Calculated properties

Fe3Ga3Si2 in P-1, (01-2) surface by DFT-r2SCAN → WF 4.5 eV
intermetallic Rh₂FeSn in I4/mmm, (102)-oriented surface by DFT-r2SCAN → WF 4.4 eV
intermetallic Ti₂Be₃Zn in P6₃/mmc, (11-22)-oriented surface by DFT-r2SCAN → WF 4.2 eV
Nb₂Ir₆B (niobium iridium boride) in Fm-3m, (311)-oriented surface by DFT-r2SCAN → WF 4.7 eV
SrRh₂P₂ (strontium rhodium phosphide) in I4/mmm, (103)-oriented surface by DFT-r2SCAN → WF 3.9 eV
Sn₃S₄ (tin sulfide) in R-3m, (0001)-oriented surface by r2SCAN+rVV10 → WF 5.5 eV
HoGeSi in Cmcm, (151)-oriented surface by DFT (LDA) → WF 3.8 eV
indium(III) antimonide in P4/nmm, (102)-oriented surface by r2SCAN+rVV10 → WF 4.6 eV; vs measured: InSb (zinc blende, F-43m): work function = 4.77 eV
Sc₃Te (scandium telluride) in Cmcm, (130)-oriented surface by DFT-r2SCAN → WF 3.3 eV
TiCuGe (titanium copper germanide) in Pnma, (013)-oriented surface by DFT-r2SCAN → WF 4.3 eV
Ti₆Ge₅ (titanium germanide) in Ibam, (101)-oriented surface by DFT (LDA) → WF 4.3 eV
CeThCN in P4/mmm, (110) surface by DFT-r2SCAN → WF 2.0 eV
intermetallic MgPtIn in Pnma, (112)-oriented surface by r2SCAN+rVV10 → WF 4.1 eV
LiNi5Si3 in P63/mcm, (11-22) surface, no spin by DFT-r2SCAN → WF 4.2 eV
ThGe (thorium germanide) in Pnma, (001)-oriented surface by DFT-r2SCAN → WF 3.2 eV
intermetallic DyPt₂In in P6₃/mmc, (10-11)-oriented surface by DFT-r2SCAN → WF 3.4 eV
intermetallic ZrTaTc₂ in Fm-3m, (331)-oriented surface by DFT-r2SCAN → WF 4.0 eV
intermetallic HfZnAl in Imma, (013)-oriented surface by DFT-r2SCAN → WF 4.1 eV
intermetallic Ti₂TaMo₂ in R-3m, (10-17)-oriented surface by DFT-r2SCAN → WF 3.6 eV
intermetallic Cu₂ZrSn in P6₃/mmc, (10-11)-oriented surface by DFT-PBEsol → WF 4.1 eV
Zr₆O₂N in P-31m, (0001)-oriented surface by DFT-r2SCAN → WF 4.0 eV
intermetallic LaNi₂ZnAl₄ in Immm, (121)-oriented surface, non-spin-polarized by DFT-r2SCAN → WF 4.1 eV
La5InSe4 in I4/m, (001) surface by DFT-PBEsol → WF 2.9 eV
β-DyAl3 in R-3m, (01-15) surface by DFT-PBEsol → WF 4.2 eV